We ran DFT-HSE06 on Pt on Zn's site in MgZn3Se4 (space group P-43m) (an ordered alloy) (remark: spin-orbit coupling matters here, and is left out; less sure for a partly filled d or f shell; the host's gap may be too narrow) and found that its ε(+1/0) − E_v is 0.69 eV, its E_c − ε(+1/0) is 1.95 eV, its ε(0/-1) − E_v is 1.62 eV and its E_c − ε(0/-1) is 1.02 eV.

We ran r2SCAN + Landauer transport on Ti at the Σ3 (112)[1-10] symmetric tilt grain boundary in fcc Ir (substituting for Ir, 2.76 solute atoms per nm²) (remark: this method missed its lab check on pure metals' clean boundaries; the solute hardly binds there; the solute's site lies off the boundary plane; may not be converged) and found that its excess specific resistance relative to the clean boundary is 0.144 fΩ m², its specific resistance (resistance × area) is 0.719 fΩ m², its mean electron reflectance is 59.0 % and its area-normalized Landauer conductance is 0.8209 ×10¹⁵ S/m².

When a C atom (in CH3; bonded to 3 H, and to Pt of the surface) of reacted SiMe3(NHSiMe3) (split into C5H16NSi2 (on Pt) and CH3 (on Pt)) on pristine Pt(111) (at a coverage of 0.94/nm²) is calculated with RPBE ΔSCF on r2SCAN+rVV10 geometries (remark: its lab check passed, but had no case like this; other products may be lower), the C 1s binding energy (referenced to the Fermi level, calibrated to one measured line) is 283.30 eV.

When a Ga atom (bonded to 4 O; 3.54 Å from the defect) at an O vacancy holding two H (charge 0; as two H on metals; the missing O was bonded to 3 Ga; nearest metals Ga at 1.7 Å, Ga at 1.9 Å, Ga at 2.3 Å, Ga at 3.3 Å and Ga at 3.4 Å) in amorphous ternary oxide containing gallium and zinc in a mole ratio of 5 to 1 is calculated with DFT-r2SCAN (remark: such values missed their lab check; a learned potential made the glass), the ⁷¹Ga quadrupolar coupling constant C_Q is 12.8 MHz and the quadrupolar asymmetry parameter η_Q is 0.48.

When interfacial diffusion of Re at the Ru(0001)/TiN(111) coincidence interface with Ti-terminated TiN (16:13 heterointerface supercell, azimuthal angle 13.9°, misfit strain of 0.3% and 0.3% accommodated in TiN) is calculated with DFT-PBEsol (remark: the same calculation in r2SCAN missed its lab check; an idealized interface), the relative energy of substitutional Re, referenced to the most stable Re state there is 0.00 eV and the relative energy of the substitutional Re–vacancy pair on Ru sites, referenced to the most stable Re state there is 1.84 eV.

We ran rev-vdW-DF2 on Mo(PF3)6* dissociation into Mo(PF3)5* and PF3* on O-precovered Mo(110) (6.8 O/nm²) (lateral cell area: 1.75 nm²) (remark: this method missed its lab check on clean surfaces' barriers; a bond is so stretched that an adsorbate may be little more than its pieces) and found that its reverse E_a relative to isolated adsorbed products is 2.24 eV.

We ran BEEF-vdW + harmonic transition-state theory on rescaled rev-vdW-DF2 geometries and vibrations on inward diffusion of B at the Ru(10-10) surface (1.4 B atoms/nm², from its most stable site on the surface to that up to 2.15 Å deep) (remark: not checked against measurements) and found that its log₁₀ rate constant (s⁻¹) at 200 °C is -1.7, its log₁₀ rate constant (s⁻¹) at 300 °C is 0.9 and its log₁₀ rate constant (s⁻¹) at 400 °C is 2.6.

When one impact of a neutral 75 eV Ar atom on bare Cu(111) surface (impinging along the normal, 0.1 Å off the middle of the widest gap between top atoms, lateral distances 1.36 Å and 1.47 Å to two Cu atoms at the top, 0 K slab, when the force on the projectile peaks) is calculated with r2SCAN+rVV10 on r2SCAN geometries (remark: not checked against measurements; one trajectory, not a mean), the potential energy relative to the slab at rest and the projectile at infinity is 35.92 eV.

We ran rev-vdW-DF2 on a single Si adatom on uncoated MgO(100) (remark: the same calculation in r2SCAN+rVV10 missed its lab check on barriers; assumes that the spin changes freely along the path) and found that its surface migration energy by the hopping mechanism, easiest direction is 0.754 eV.

We ran DFT-r2SCAN on vacancy-assisted In migration in orthorhombic TiSi2 (titanium disilicide) (space group Cmcm, #63) (substituting for Si, with an Si vacancy partner, cell setting a < c < b) (remark: not checked against measurements) and found that its E_b(solute–vacancy), with E_b > 0 for attraction is 0.09 eV.

When molybdenum-doped In2O3 (Ia-3) containing 9.5×10²⁰ cm⁻³ of substitutional Mo_In (3.12% of that sublattice) (periodic supercell, dopant charge state q = 0, site next to 6 O, undoped r2SCAN cell parameters, site point group -3, SOC not included) is calculated with TASK on r2SCAN geometries (remark: the same calculation in HSE06 missed its lab check; another form is close in energy, and other methods may prefer it; other states lie between the host-like edges), the calculated doping-induced band gap change between the host-like band edges is 0.122 eV.

We ran CCSD(T)//ωB97X-D3(BJ) on the gas-phase ligand exchange AlHF2 + AlH3 → 2 AlH2F (remark: not checked against measurements) and found that its reaction enthalpy ΔH_r (298 K) is -2.3 kJ mol⁻¹.

We ran DFT-PBEsol on a P atom occupying an O lattice site in monoclinic hafnium(IV) oxide (space group P21/c, #14) (threefold-coordinated O site, charge state +1, P relaxed off-site into an interstitial–vacancy-like configuration) and found that its phosphorus–oxygen separation (2nd closest O atom neighbouring P or its initial position) is 2.56 Å, its P–O bond-stretching force constant k (2nd closest O among the neighbours of P and of its original site) is 1.0 eV/Å², its P–O distance for the 3rd nearest O atom among the neighbors of P and of its initial site is 3.06 Å, its stretching constant k(P–O) for the 3rd nearest O among atoms neighboring P or its starting site is 1.4 eV/Å², its 4th shortest P···O contact distance among O atoms adjacent to P or to its initial position is 3.19 Å and its longitudinal spring constant between phosphorus and its 4th nearest oxygen atom among the neighbors of its relaxed and initial positions is 0.7 eV/Å².

We ran DFT-r2SCAN on Ti on Si's site at the threading edge (a-type) dislocation in SiC (space group P63mc) (4H polytype, Burgers vector 1/3⟨11-20⟩, line along [0001], glide plane (1-100), lowest core structure found, one defect per 10.1 Å of line) (remark: not checked against measurements) and found that its ε(0/-1) − E_VBM,bulk at the core is 1.29 eV.

When a Cr atom occupying a Ru lattice site in tetragonal Al3Ru2 (space group I4/mmm, #139) (rich limits from the elemental reference phases or the onset of spontaneous vacancy formation, neglecting secondary compound phases) is calculated with PBEsol on r2SCAN geometries (remark: not checked against measurements), the defect formation energy of dissolved Cr, Ru-rich chemical potentials, bulk Cr reference is 1.57 eV and the defect formation energy of dissolved Cr, Al-rich chemical potentials, bulk Cr reference is -0.11 eV.

We ran r2SCAN-D4//ωB97X-D3(BJ) on an intermediate of the gas-phase reaction CoCp2 + Si(OCH3)(OSiH3)3 → Co(CH3O)Cp + Si(OSiH3)3(cyclo[CHCHCHCHCH]) (doublet, with both the old and the new bonds; second reactant: a molecular model of a methoxy group; surface modeled: silica) (remark: not checked against measurements) and found that its ΔH(298 K) relative to separated reactants is 121.6 kJ mol⁻¹.

We ran DFT-HSE06 on a substitutional C dopant next to a substitutional Sb dopant in c-elemental silicon (total magnetic moment 1 μB for q = 0 and 0 μB for q = -1) and found that its ΔQ (0/-1) is 1.62 amu^½ Å and its max. atomic displacement, 0/-1 is 0.31 Å.

When SiI2OCH3(ads) → CH3O(ads) + SiI2(ads) on HfSi(210) (Si termination, cell axes b < c < a) is calculated with harmonic transition-state theory on RPBE//rev-vdW-DF2, the log10 k_fwd (s⁻¹) at 200 °C is 7.4, the log10 k_fwd (s⁻¹) at 300 °C is 8.4, the log10 k_fwd (s⁻¹) at 400 °C is 9.1 and the log10 of the backward rate constant in site⁻¹ s⁻¹ at 300 °C and unit coverages is 4.6.

When a La atom occupying a Zr lattice site next to a Ta atom occupying a Zr lattice site in monoclinic zirconium(IV) oxide (charge -1, spin 1/2, about C1 symmetry, nucleus: O with 1 Ta at 2.14 Å and 3 Zr at 2.17 to 2.26 Å, 2.14 Å from the atom with the most spin) is calculated with PBEsol on HSE06 geometries, the ¹⁷O Fermi contact term is 1.38 MHz, the uniaxial hyperfine constant b of the oxygen-17 nucleus (A∥ = a + 2b) is -3.05 MHz, the C_Q(¹⁷O) is -1.04 MHz and the net spin within the atom's Voronoi cell is 0.033 electrons.

When the surface reaction SiHF3_ads → SiHF2_ads + F_ads on single-crystal Rh(100) is calculated with rev-vdW-DF2 (remark: this method missed its lab check; it probably has a faster way to split; DFT didn't follow the whole path), the activation energy from the adsorbed reactant is 0.73 eV and the transition-state level on the energy profile, with the gas-phase reactant as zero is 0.52 eV.

We ran a mean-field microkinetic model on RPBE//rev-vdW-DF2 (worse than guessing on published processes) on Mo5Si3-on-Mo5Si3(110) thermal ALD (Si-terminated starting surface, MoF6 pulse then Si2H6 pulse) (doses: 10 Pa for 2 s then 100 Pa for 10 s, with 5 s purges) (remark: this model missed its lab check; some by-products' volatility is assumed; saturation is unsure, as dense layers rebuild the surface; no growth of Mo5Si3; that may be false, as this functional puts deposition too far uphill) and found that its net areal density of Mo atoms added per cycle at 100 °C is 0.00 atoms/nm², its net areal density of Si atoms added per cycle at 100 °C is 0.00 atoms/nm², its net areal density of Mo atoms added per cycle at 200 °C is 0.00 atoms/nm² and its net areal density of Si atoms added per cycle at 200 °C is 0.00 atoms/nm².

We ran DFT-r2SCAN on a Zn atom (bonded to 4 O; 2.65 Å from the defect) at interstitial H (charge -1; as a hydroxyl; nearest metals Zn at 2.6 Å, Zn at 2.7 Å, Zn at 2.9 Å, Ga at 3.0 Å and In at 3.2 Å) in amorphous In-Ga-Zn-O (In:Ga:Zn = 1:3:6) (remark: not checked against measurements; a learned potential made the glass; it may ionize in a larger cell; metals trap two of the electrons, and in HSE06 such forms are almost never as stable as charge +1; without the cell's charged background, about 0.2 eV higher per unit of positive charge; with the core hole its sign may differ) and found that its initial-state Zn 1s core-level shift (CLS) from the mean Zn binding energy in the defect-free film is -0.16 eV and its initial-state contribution to the Zn 1s binding energy shift, referenced to the same atom with no defect present is -0.22 eV.

We ran DFT-r2SCAN on a Zn atom occupying a Ni lattice site in trigonal Al3Ni2 (space group P-3m1, #164) (rich limits from the elemental reference phases or the onset of spontaneous vacancy formation, neglecting secondary compound phases) (remark: not checked against measurements) and found that its defect formation energy of dissolved Zn, Ni-rich chemical potentials, bulk Zn reference is 1.35 eV and its defect formation energy of dissolved Zn, Al-rich chemical potentials, bulk Zn reference is -0.25 eV.

When vacancy-assisted Ir migration in cubic AlSc (space group Pm-3m, #221) (on the Sc sublattice, in a pair with one Sc vacancy) is calculated with PBEsol on r2SCAN geometries (remark: the same calculation in r2SCAN missed its lab check; may not be converged with the cell's size), the E_a for diffusion at constant c_v is 1.21 eV.

When the Cr interstitial in cubic ordered In0.25Al0.75As (space group P-43m, #215) (ordered alloy) is calculated with DFT-r2SCAN, the Q_Bader(Cr), q = +2 is 0.88 e and the Q_Bader(Cr), q = +1 is 0.71 e.

When the reaction TaI* → Ta* + I* on Si-terminated TaSi2(10-12) precovered with 15.7 Si per nm² (1.53 nm² cell) is calculated with rev-vdW-DF2 (remark: the surface itself rearranges; counts from the reactant's rearranged layer; the top may be too high, as its layer is in a higher form than the reactant's; the layer is metastable), the TS Ta···I distance (bond cleavage) is 3.92 Å, the ν‡ (magnitude of the imaginary frequency, fixed slab) is 19 cm-1, the q_ads(TS), net Bader charge is 0.37 e and the ΔE_ZPE‡ for the forward reaction is 0.00 eV.

When the solution-phase oxidation by ClO⁻ of the Si–Ge linkage in SiH(OH)2–GeH3 (a cluster mimicking SiGe, with water as solvent) (explicit solvation by 3 extra waters, 1 molar etchant, oxidation in more than one elementary step) is calculated with B3LYP-D4/C-PCM (remark: this method missed its lab check; only the oxidant's O transfer was searched, and its Cl transfer may be much faster; ωB97M-V's barriers for Ge and SiGe are far above those from measured etch rates), the free energy difference at 25 °C between the two points that fix the ωB97M-V barrier (upper minus lower) is 32.4 kJ mol⁻¹.

When an O atom (bonded to 2 In and 2 Zn; 2.85 Å from the defect) at an O vacancy (charge 0; the missing O was bonded to 3 In and 2 Zn; nearest metals Zn at 1.6 Å, In at 1.9 Å, In at 2.4 Å, Zn at 2.4 Å and In at 2.7 Å) in amorphous ternary oxide containing indium and zinc in a mole ratio of 1 to 2 is calculated with LAK on r2SCAN geometries (remark: such values missed their lab check; a learned potential made the glass; includes a lasting rearrangement of the glass), the ¹⁷O quadrupole coupling C_Q (eQV_zz/h) is 3.70 MHz.

When the 2nd intermediate of H3O⁺-mediated acid hydrolysis of the Si–O bond of Si(OH)F2–OSiH3 (cluster model, SiO2) in aqueous solution (2 further explicit waters, etchant at 1 mol/L, associative path; at this point: adduct) is calculated with B3LYP-D4/C-PCM, the silicon–oxygen separation along the bond to the leaving group is 1.821 Å.

We ran rev-vdW-DF2 on the reaction SiH3Cl* → SiH2Cl* + H* on Si-terminated MnP-type RhSi(011) (axes b < a < c) precovered with 4.4 PF3 per nm² (1.58 nm² cell) (remark: this method missed its lab check on clean surfaces' barriers; it binds differently on the clean surface) and found that its difference in gas-referenced transition-state energy between the covered and clean surfaces (covered − clean) is 0.30 eV.

We ran r2SCAN+rVV10//rev-vdW-DF2 on the reaction CuI* → Cu* + I* on Al-terminated θ-CuAl2(001) precovered with 6.8 I per nm² (1.46 nm² cell) (remark: the same calculation in rev-vdW-DF2 missed its lab check on clean surfaces' barriers; the saddle has no imaginary mode on a rigid slab; the surface itself rearranges; the saddle is mainly another motion than the bond's breaking; a reactant or product has no intact minimum) and found that its transition-state level on the energy profile, with the gas-phase reactant as zero is -2.26 eV and its difference in gas-referenced transition-state energy between the covered and clean surfaces (covered − clean) is 1.13 eV.

When a Ca atom occupying a Ga lattice site next to a Si atom occupying a Ga lattice site in monoclinic gallium sesquioxide (charge +1, spin 1/2, on the Ga site with 4 O at a mean 1.84 Å and the Ga site with 6 O at a mean 2.00 Å, about C1 symmetry, nucleus: Ga with 6 O at 1.93 to 2.06 Å, 2.06 Å from the atom with the most spin) is calculated with DD-PBE0 on HSE06 geometries (remark: the isotropic part lacks core polarization), the isotropic hf interaction constant a of ⁶⁹Ga is -45.6 MHz and the ⁶⁹Ga anisotropic hyperfine parameter b (A∥ = a + 2b) is -0.63 MHz.